Computed values

## Mg3In2O6 (space group R3m)
AK13 results
conduction-band effective mass: 0.55 m_0